Computed values

r2SCAN+D3(BJ)-ATM gives BiBaAsB<sub>2</sub>O<sub>7</sub> [R3, #146] (remark: doubtful) a hole effective mass (harmonic mean over directions) of 2.484 m_e.
DFT-r2SCAN gives Sr<sub>2</sub>LiNSe [P4/mmm, #123] a hole effective mass (harmonic mean over directions) of 0.791 m_e and an optical transition energy (median) of 5.026 eV.
optB88-vdW predicts that Ca<sub>2</sub>OS [R-3m, #166] has a hole effective mass (harmonic mean over directions) of 0.610 m_e, a G<sub>Hill</sub> of 51.17 GPa, a Young's modulus (Voigt–Reuss–Hill average) of 126.2 GPa, a stiffness matrix element C11 of 139.7 GPa and a stiffness matrix element C12 of 53.01 GPa.
DFT (LDA) predicts that the zinc indium hafnium oxide ZnIn<sub>2</sub>HfO<sub>6</sub> [R3, #146] has a hole effective mass (harmonic mean over directions) of 1.497 m_e.
DFT (LDA) gives Y2H2O2SeS [Pm] (remark: doubtful) a hole effective mass (harmonic mean over directions) of 0.930 m_e.
rev-vdW-DF2 predicts that the rubidium potassium iridium bromide Rb<sub>2</sub>KIrBr<sub>6</sub> [Fm-3m, #225] has a hole effective mass (harmonic mean over directions) of 2.314 m_e, a G<sub>Hill</sub> of 8.67 GPa, a Young's modulus (Voigt–Reuss–Hill average) of 22.64 GPa, a stiffness matrix element C11 of 48.49 GPa, a stiffness matrix element C12 of 4.93 GPa and a stiffness matrix element C44 of 4.15 GPa.
DFT (LDA) predicts that Mg2PbZnSe4 [I-42m] has a hole effective mass (harmonic mean over directions) of 0.697 m_e, a G<sub>Hill</sub> of 4.98 GPa, a Young's modulus (Voigt–Reuss–Hill average) of 14.42 GPa, a stiffness matrix element C11 of 73.20 GPa and a stiffness matrix element C12 of 50.65 GPa.
DFT-PBEsol predicts that ordered SrBr<sub>0.5</sub>Cl<sub>1.5</sub> [P-4m2, #115] has a hole effective mass (harmonic mean over directions) of 0.999 m_e, a G<sub>Hill</sub> of 12.61 GPa, a Young's modulus (Voigt–Reuss–Hill average) of 33.91 GPa, a maximum zone-centre vibrational frequency of the computational cell of 188.3 cm-1, a mixing energy relative to SrCl<sub>2</sub> and SrBr<sub>2</sub> in the Fm-3m structure of 11.42 meV per atom and a ν<sub>H</sub> of 0.344.